Within hybrid DFT (HSE06), Tb2NBr3 [C2/m] (remark: 4f levels left out) is found to have a computed minimum direct energy gap of 3.20 eV. Sr16Ca7AlVW7O48 [P1] was studied in r²SCANh, where its computed energy gap equals 3.7 eV. Li4Sc7Zr10N19 [P3m1] was studied in DFT (r2SCAN), where its computed energy gap equals 0.0 eV. Within DFT (r2SCAN), Ba2BiGaO6 [Fm-3m] is found to have a B_0 of 137 GPa. Within DFT (r2SCAN), ferroelectric LiNbO3 [R3c] is found to have a mass per unit volume of 4.64 g/cm^3 and an energy of cohesion of 6.10 eV/atom. As measured, it has a density of 4.61 g/cm³. Ni21Ga7B [R-3] was studied in DFT (r2SCAN), where its mass per unit volume equals 9.05 g/cm^3, its formation energy ΔE_cp relative to the most competing phases equals 10 meV/atom, its energy of cohesion equals 4.53 eV/atom and its Fermi-level density of states equals 0.64 per eV per atom. Within r²SCANh, Ti15WO32 [Fmmm] (remark: the magnetic order is undecided) is found to have a largest site-resolved magnetic moment of 0.60 μ_B and a spontaneous magnetization of 0.05 T. Within DFT (r2SCAN), the (10-10) surface of ThFe5 [P6/mmm] is found to have a surface energy σ of 1.9 J/m2. 3R-ZnIn2S4 was studied in r²SCAN+rVV10, where its G equals 21 GPa and its elastic modulus (E) equals 55 GPa. Cs2Cu2MgI6(101) [P21/m] was studied in r²SCAN+rVV10, where its ionisation energy equals 4.4 eV. Within r²SCAN+rVV10, NaCaAsO4(010) [Cmcm] is found to have a semi-local DFT electron affinity (EA) of 3.13 eV and an ionisation energy I at the semilocal level of 7.43 eV. Within DFT (r2SCAN), Y10Ge5Sb [Amm2] is found to have a total magnetic moment per atom of 0.0 μB/atom. Within DFT (r2SCAN), KNb8O14 [P2/m] is found to have an atomic volume of 13 Å³/atom. Fe [Fmmm] was studied in DFT (r2SCAN), where its largest site-resolved magnetic moment equals 3.01 μ_B, its spontaneous magnetization equals 2.54 T, its unsigned degree of spin polarisation at E_F equals 64 % and its energy change from FM to the most stable non-FM ordering equals 39 meV per magnetic atom. As measured, Fe (bcc, Im-3m) has a saturation magnetisation of 2.202 T (0 K). As measured, Fe (γ (fcc), Fm-3m) has an ordered moment of 0.7 μB (for Fe, approximate, metastable γ-Fe at low temperature). Within DFT (r2SCAN), MgZn3Al4B4O16 [Pm] is found to have an atomic volume of 9 Å³/atom. Cd7P2O4S6F4 [P-4] was studied in r²SCAN+rVV10, where its total magnetic moment per atom equals 0.0 μB/atom.